crystal	space group	case	expt.	theory	remark	result
WSb₂S	C2/m, #12	-	-	r2SCAN+SOC	doubtful: it includes the strain energy of another functional's geometry	ΔHf -0.28 eV atom⁻¹
Ta2Si	Pnma	(100) surface, 16.8 Å film	-	HSE06 hybrid DFT	-	vacuum work function 3.68 eV
AgBC₄N₄	P4̄3m, #215	P substituting for N (P_N), site fraction 1/16	-	r2SCAN+D3(BJ)	-	ΔE_sub 1.53 eV
NbCs₂Br₂I₄	I4/mmm, #139	Ta substituting for Nb (Ta_Nb), site fraction 1/4	-	PET-OMat-S (machine-learned potential)	-	ΔE_sub 0.03 eV
HgAg₂O₄	I4₁/a, #88	-	-	HSE06 hybrid DFT	-	computed E_gap 1.87 eV
UPS	P4/nmm, #129	(100) surface, 7.4 Å slab	-	DFT (PBEsol)	-	vacuum work function 3.99 eV
CaGeO3 wollastonite	P-1	Sc substituting for Ca (site 3 of 3), 1 in 6	-	r2SCAN+rVV10	-	computed maximum gap around the Fermi energy 3.878 eV; computed HOMO-LUMO gap 0.000 eV
Sn₃InAg₂Cu₂Ni₄	Imm2, #44	-	-	SG4	doubtful: it includes the strain energy of another functional's geometry	ΔH_mix relative to Ni₂CuAgIn₂ (Amm2) and Ni₂CuAgSn₂ (Amm2) -10.88 meV per atom
CuAu-type IrNb	-	-	-	TASK	-	D(E) averaged from about 0.4 eV below to about 0.4 eV above EF 0.748 states/eV per atom
L12 Al₃Ti	Pm3̄m, #221	(111) surface, 11.4 Å slab	-	BLYP	-	vacuum work function 4.00 eV
Zn₅S₃Se₂	Imm2, #44	-	-	sX-LDA	-	computed lowest direct bandgap 2.639 eV
Sr2MgH6	P-3m1	-	-	r2SCAN meta-GGA	doubtful: two programs disagree under PBEsol	strong-absorption onset (α = 10 μm⁻¹) 4.127 eV
PdSc₆Si₂	P6̄2m, #189	(101̄0) surface, 12.6 Å slab	-	DFT (PBEsol)	-	γ_surf 1.34 J/m^2
In₄P₃As	P3m1, #156	neutral In vacancy (V_In) (site 4 of 4), 32-atom supercell, referenced to the pure elements	-	HSE06 hybrid DFT	doubtful: it includes the strain energy of another functional's geometry	defect formation enthalpy ΔHf 5.09 eV
TaHfSSe₃	P3m1, #156	neutral Hf vacancy (V_Hf), supercell of 24 atoms	-	DFT-LDA	-	D(E) averaged from about 0.4 eV below to about 0.4 eV above EF 0.641 states/eV per atom
Mn₃TeO₈	C2/m, #12	-	-	optB86b-vdW	not the ground state; doubtful: the cell may not be fully relaxed	largest on-site spin moment 3.295 μB
In₂MgSe₄	I4̄, #82	Te substituting for Se (Te_Se), site fraction 1/20	-	PET-OMat-S (machine-learned potential)	-	ΔE_sub 0.49 eV
Sn₂Tl₄La₃	C2/m, #12	-	-	optB88-vdW	-	D(E) averaged from about 0.4 eV below to about 0.4 eV above EF 0.362 states/eV per atom
OsGe	P213	-	-	DFT (PBEsol)	-	reciprocal of the direction-averaged inverse hole effective mass 1.012 m_0; median photon energy hν for optical transitions 2.211 eV
Cu3Au-type SnPt₃	-	Y substituting for Sn (Y_Sn), site fraction 1/8	-	PET-OMat-S (machine-learned potential)	-	ΔE_sub -2.37 eV
NiY₂Ge	-	film with its surfaces parallel to the (010) planes, thickness: approx. 8 Å, indexing: ordered cell, substitution: Fe for outermost Ni	-	r2SCAN meta-GGA	-	magnetic moment 0.22 Bohr magnetons per atom
ThCs₂I₆	P3̄m1, #164	(101̄0) surface, 21.7 Å slab	-	DFT (PBEsol)	-	γ_surf 0.07 J/m^2
LuBiO3	Pnma	Ti substituting for Bi, 12.5% Ti	-	DFT (PBEsol)	-	cell spin magnetic moment 1 μB; largest on-site spin moment 0.148 μB
Pb₃SrS₄	Cmmm, #65	P substituting for S (P_S) (next to 5 Pb and 1 Sr), site fraction 1/16	-	DFT (PBEsol)	-	ΔE_sub 2.07 eV
Al₂MnCr	P4mm, #99	(110) surface, 4.1 Å slab	-	r2SCAN+rVV10	-	D(E) averaged from about 0.2 eV below to about 0.2 eV above EF 0.673 states/eV per atom; spin polarization P close to the Fermi level -23.72 %; largest on-site spin moment 3.699 μB
Ta₄N₅	I4/m, #87	Fe substituting for Ta (Fe_Ta), site fraction 1/16	-	HSE06 hybrid DFT	doubtful: it includes the strain energy of another functional's geometry	ΔE_sub 2.10 eV
cubic SnCa₂	-	As substituting for Sn (As_Sn), site fraction 1/8	undoped SnCa2 (Pnma): band gap = 0.9 eV (298 K)	TASK	doubtful: the moment doesn't fit the electron count, so bands are partly filled on this k-mesh	computed maximum gap around the Fermi energy 0.903 eV; computed HOMO-LUMO gap 0.000 eV
Al₂Ru	I4/mmm, #139	Hf substituting for Ru (Hf_Ru), site fraction 1/9	-	r2SCAN meta-GGA	doubtful: the moment doesn't fit the electron count, so bands are partly filled on this k-mesh	computed HOMO-LUMO gap 0.000 eV
CoLaC₂	Amm2, #38	(010) surface, 11.3 Å slab	-	r2SCAN meta-GGA	-	vacuum work function 3.09 eV
In₆AsSb₅	C2, #5	neutral Sb vacancy (V_Sb) (site 2 of 5), supercell of 36 atoms	-	DFT-LDA	-	computed HOMO-LUMO gap 0.000 eV
Nb₃HfCN₂	Imm2, #44	(010) surface, 11.1 Å slab	-	DFT-LDA	-	D(E) averaged from about 0.2 eV below to about 0.2 eV above EF 0.482 states/eV per atom
Cu₂Ba₂SSe₂	C2/m, #12	neutral S antisite on the Se site (S_Se), 28-atom supercell, referenced to the pure elements	-	r2SCAN+D4	-	defect formation enthalpy ΔHf -0.15 eV